First-principles data

| crystal | symmetry | functional | remark | bulk over shear modulus | longitudinal sound speed [km/s] | transverse sound speed [km/s] | mean sound speed [km/s] | Debye temperature [K] | minimum lattice thermal conductivity [W/(m K)] |
|---|---|---|---|---|---|---|---|---|---|
| Dy2Pd2Cd | P4/mbm | r2SCAN | metallic, and in good metals electrons carry most of the heat | 2.86 | 3.64 | 1.78 | 2.00 | 214 | 0.52 |
| CaHf4(PO4)6 | R-3 | r2SCAN | - | 1.89 | 5.96 | 3.32 | 3.70 | 452 | 1.2 |